Calculations on Sc3Au2AlZn3 (space group Cm) with BLYP (remark: doubtful: it includes the strain energy of another functional's geometry) yield an excess enthalpy over a mechanical mixture of C2/m Sc3Au2Zn4 and C2/m Sc3Au2Al4 of -16.86 meV atom⁻¹.
Calculations on N substituting for O in SrCu7O12 (space group Im-3) (1 in 24) with HSE06 (remark: doubtful: the cells may differ in a second way, such as a distortion that only some of them made, so their differences needn't come from the stated change) yield a substitution energy E_sub of 3.0 eV.
Calculations on Li substituting for Mg (site 2 of 2) in Mg2SnZnO4 (space group Pm) (25% Li) with r2SCAN+rVV10 (remark: doubtful) yield a calculated largest energy gap near the Fermi level of 0.425 eV.
With r²SCAN, we obtain for Mo substituting for Nb in MgNbPd6 (space group P4/mmm) (1 in 4) (remark: doubtful) a density of states within about 0.4 eV of the Fermi energy of 0.461 states/eV per atom.
Calculations on a N_C center in ScZrSnC (space group P-6m2) (1-in-8 replacement) with r2SCAN+D3(BJ) yield a substitution energy E_sub of -2.2 eV.
With BEEF-vdW, we obtain for Ir2Co8NiPt (space group C2) a net magnetic moment μ of 1.3 μ_B/atom.
Calculations on MgCdZnSe3 (space group Cm) with HSE06 yield a calculated largest energy gap near the Fermi level of 2.367 eV and a calculated energy of the lowest unoccupied state relative to the highest occupied state of 2.367 eV.
With PBEsol, we obtain for Na3Ba3Sb2Bi (space group P-62m) a CBM effective mass of 0.16 m_e.
Calculations on orthorhombic barium metagermanate(100) surface (t_film = 6.8 Å) with HSE06 yield a surface energy γ of 0.6 J/m^2.
Calculations on the (001) surface of ScFe4P2 (space group P42/mnm) (3.5 Å film) with HSE06 (remark: doubtful: it includes the strain energy of another functional's geometry) yield a surface energy γ of 1.4 J/m^2.
Calculations on FeCo2Ni4(11-20) surface (space group R3m) (t_film = 6.1 Å) with PBEsol yield a net magnetic moment μ of 1.3 μ_B/atom.
Calculations on Ca5Mg (space group P-6m2) with HSE03 yield a density of states within about 0.4 eV of the Fermi energy of 0.988 states/eV per atom.